ωB97M-V//r2SCAN+rVV10 predicts that the reaction O-H* + HfCp(OMe)3 → O-Hf(OMe)3* + CpH (HfCp(OMe)3 = (cyclopentadienyl)trimethoxohafnium) on amorphous TiO2 with 4.1 OH/nm² (simulation cell cross-section 1.46 nm²) (remark: not checked against measurements; one patch of a glass that a learned potential made) has an E(adsorbed products) − E(separated reactants) of -1.77 eV, a ΔE_rxn (separated reactants → separated products) of -1.29 eV and a ΔE_des (gaseous product) of 0.48 eV.
RPBE//r2SCAN+rVV10 predicts that the etch step *IrF5 + *F → IrF6(g) (the Ir is an adatom, and takes F from the terrace) on Ir(111) whose terrace holds 3.9 F atoms per nm² (1.02 nm^2 surface supercell) (remark: not checked against measurements; the open-shell product is less sure) has a reaction energy with the separated products as the final state of 0.75 eV and an energy to desorb the gaseous product from its lowest-energy adsorbed form found of 0.78 eV.
HSE06-D3(BJ)//r2SCAN+rVV10 gives the reaction H* + H* → H2(g) (recombinative desorption) at facing atoms of two dimer rows (Ge-H and Ge-H) on (001)-(2×1) surface of Si, clean away from the reaction site (periodic surface cell, 2.36 nm²) (remark: not checked against measurements; a bare dimer is flat rather than buckled in some state; a state with two lone dangling bonds may have a lower, spin-polarized form) an energy change of reaction, final state = separated products of 1.07 eV and an E_rxn, adsorbed final state, no desorption of 1.61 eV.
r2SCAN+rVV10//rev-vdW-DF2 predicts that the reaction Ru(CH2CHCHCH2)(PhEt)* → Ru(CH2CHCHCH)(PhEt)* + H* on Ru(10-15) (PhEt: ethylbenzene) (remark: this method puts whole depositions too far uphill) has an energy change of the surface reaction, each species adsorbed on its own of -1.89 eV.
r2SCAN+rVV10//rev-vdW-DF2 gives the reaction Hacac* → acac* + H* on Si-terminated PtSi(011) (axes b < a < c) (Hacac: acetylacetone (enol), acac: acetylacetonate) (remark: not checked against measurements) an energy change of the surface reaction, each species adsorbed on its own of -0.75 eV.
r2SCAN+rVV10 predicts that the etch step *NbO + *Cl → NbOCl(g) (the Nb is an adatom, and takes Cl from the terrace) on Nb(110) whose terrace holds 0.8 Cl atoms per nm² (1.23 nm^2 surface supercell) (remark: not checked against measurements) has an energy of reaction to the adsorbed products, desorption energy not included of 0.30 eV and an E(adsorbed product, lowest form found) − E(reactant state) of 0.03 eV.
RPBE//r2SCAN+rVV10 gives the ligand transfer F* + SOCl2 → Cl* + SOFCl, which hands Cl to a top Hf atom (originally bonded to 5 F and 3 O) on fluorinated monoclinic HfO2(-111) surface at a F coverage of 18.3 nm⁻² (1.31 nm^2 surface supercell) (remark: not checked against measurements; other bonds change too; the starting site has a lower form; the surface is metastable, as it has a lower form) a ΔE_rxn (separated reactants → separated products) of 0.54 eV, an energy of the adsorbed products relative to the separated reactants, before desorption of 0.86 eV and an energy to desorb the gaseous product of -0.32 eV.
HSE06-D3(BJ)//r2SCAN+rVV10 gives the reaction W(CO)6 → W(CO)5* + CO at a full inhibitor layer of (dimethylamino)trimethylsilane (bound by SiMe3(NMe2) + H* → SiC3H9* + C2H7N; 2.8 per nm²) on amorphous SiO2 with 4.1 OH/nm² (simulation cell cross-section 1.45 nm²) (remark: not checked against measurements; one patch of a glass that a learned potential made; the slab has a lower form) an E(adsorbed products) − E(separated reactants) of 1.23 eV and a ΔE_rxn (separated reactants → separated products) of 1.33 eV.
r2SCAN+rVV10 predicts that the reaction [C6H6N]* + MoCl5 → Cl* + [C6H6N]MoCl4 at a full inhibitor layer of aniline (bound by aniline + OH* → C6H6N* + H2O; 3.9 per nm²), less one molecule per cell, on amorphous Ta2O5 with 4.7 OH/nm² (simulation cell cross-section 1.27 nm²) (remark: not checked against measurements; in the adsorbed product the ligand only bridges to the surface; one patch of a glass that a learned potential made; the slab has a lower form) has an E(adsorbed products) − E(separated reactants) of -0.65 eV.
rev-vdW-DF2//r2SCAN+rVV10 gives the reaction O-H* + MoCl5 → O-MoCl4* + HCl at a full inhibitor layer of (dimethylamino)trimethylsilane (bound by SiMe3(NMe2) + H* → SiC3H9* + C2H7N; 2.7 per nm²), less one molecule per cell, on amorphous WO3 with 4.1 × 10¹⁴ OH/cm² (model of W native oxide) (simulation cell cross-section 1.46 nm²) (remark: not checked against measurements; a product has no bond to the surface, and might desorb; a surface atom is drawn up, over an unknown barrier; may be too low, as electrons probably enter the slab's coarsely sampled conduction band; one patch of a glass that a learned potential made) an E(adsorbed products) − E(separated reactants) of -0.54 eV and a ΔE_rxn (separated reactants → separated products) of -0.22 eV.
rev-vdW-DF2 predicts that the reaction AlH(CH3)2Cl* + Cu* → AlH(CH3)Cl* + Cu(CH3)* on Al-terminated θ-CuAl2(001) (remark: this method puts whole depositions too far uphill; an adsorbate has partly split; the surface itself rearranges) has an energy change of the surface reaction, each species adsorbed on its own of 0.02 eV.
r2SCAN+rVV10//rev-vdW-DF2 gives CH3O(ads) → CH3(ads) + O(ads) on the Ni(111) surface (remark: not checked against measurements) an energy change of the surface reaction, each species adsorbed on its own of -0.28 eV.
r2SCAN+rVV10 predicts that the reaction O-H* + MoO2Cl2 → O-MoO2Cl* + HCl at a full inhibitor layer of (dimethylamino)trimethylsilane (bound by SiMe3(NMe2) + H* → SiC3H9* + C2H7N; 3.4 per nm²), less one molecule per cell, on OH/H-terminated Si(100)-(2×1) (one of each per dimer, all OH on the same side of the dimer row) (simulation cell cross-section 1.18 nm²) (remark: not checked against measurements) has a ΔE_rxn (separated reactants → separated products) of -0.32 eV.
HSE06-D3(BJ)//r2SCAN+rVV10 predicts that the reaction HfCp(OMe)3 → Hf(C5H5)(OMe)2* + OMe* (with one of the surface's OH pulled off it and onto the Hf, so that the unit has no bond to the surface; HfCp(OMe)3 = (cyclopentadienyl)trimethoxohafnium) on Cu2O(100) with 5.6 bridging OH/nm² (model of native copper oxide) (simulation cell cross-section 1.43 nm²) (remark: not checked against measurements; a product has no bond to the surface, and might desorb) has an E(adsorbed products) − E(separated reactants) of -1.27 eV.
rev-vdW-DF2 predicts that the reaction H2* + Cl* → HCl* + H* on Al/Co-terminated CoAl(110) (remark: not checked against measurements) has an energy change of the surface reaction, each species adsorbed on its own of 0.59 eV.
PBE0-D3(BJ) on r2SCAN+rVV10 geometries gives the reaction Ge-O + H2O → Ge-OH + H-O of one molecule with one Ge-O bond in amorphous phase of GeO2 (scission of a representative 1.76 Å bond, with 4 O around the attacked germanium and 2 Ge subtending 126° at the leaving oxygen) (remark: the same calculation in r2SCAN+rVV10 missed its lab check on reaction energies; a learned potential made the glass; other bonds change too) a reaction energy ΔE referenced to the isolated molecule and the bare glass, negative if favorable of 0.11 eV.
RPBE//rev-vdW-DF2 gives the dissociation of adsorbed SiI2CH3 into adsorbed CH3 and SiI2 on the Si-terminated NbSi2(10-12) surface (remark: not checked against measurements; the surface itself rearranges) an energy change of the surface reaction, each species adsorbed on its own of -0.01 eV.
optB88-vdW//rev-vdW-DF2 gives CH3CH2OH* + O* -> CH3CH2O* + OH* on Mo (110) (remark: not checked against measurements) an energy change of the surface reaction, each species adsorbed on its own of -0.51 eV.
RPBE//rev-vdW-DF2 gives the elementary step CHCHCHCHC* → CHCHCHC* + CH* on IrAl(110) with mixed Al/Ir termination (remark: not checked against measurements) an energy change of the surface reaction, each species adsorbed on its own of 0.11 eV.
optB88-vdW//rev-vdW-DF2 predicts that the dissociation of adsorbed MoF into adsorbed Mo and F on Si-terminated tetragonal MoSi2(112) (remark: this method puts whole depositions too far uphill) has an energy change of the surface reaction, each species adsorbed on its own of 0.08 eV.
r2SCAN+rVV10//rev-vdW-DF2 gives cyclo[CH(SiH2)CHCHCHCH]* → cyclo[CH(SiH)CHCHCHCH]* + H* on Ru/Si-terminated CsCl-type RuSi(110) (remark: not checked against measurements) an energy change of the surface reaction, each species adsorbed on its own of 0.20 eV.
optB88-vdW//rev-vdW-DF2 predicts that the dissociation step *CNC(CH2)NC → *CH2CNC + *CN on the (0001) facet of Co (remark: not checked against measurements) has an energy change of the surface reaction, each species adsorbed on its own of 0.38 eV.
rev-vdW-DF2//r2SCAN+rVV10 predicts that the reaction [C2H3O2]* + Ru(dmbd)(CO)3 → [C2H3O2]Ru(dmbd)(CO)2* + CO (Ru(dmbd)(CO)3 = tricarbonyl(2,3-dimethylbutadiene)ruthenium) at a full inhibitor layer of acetic acid (bound by AcOH + NH2* → C2H3O2* + NH3; 4.3 per nm²), less one molecule per cell, on amorphous Si3N4 with 4.3 NH2 and 4.3 NH per nm² (1.16 nm² cell) (remark: not checked against measurements; its edge-sharing tetrahedra may be unusually reactive; one patch of a glass that a learned potential made; the slab has a lower form) has an E(adsorbed products) − E(separated reactants) of 0.82 eV and a ΔE_rxn (separated reactants → separated products) of 1.06 eV.
RPBE//rev-vdW-DF2 gives the reaction MoO2(NH2)Br* → MoO2Br* + NH2* on Mo/N-terminated β-Mo2N(001) (remark: this method puts whole depositions too far uphill) an energy change of the surface reaction, each species adsorbed on its own of 0.73 eV.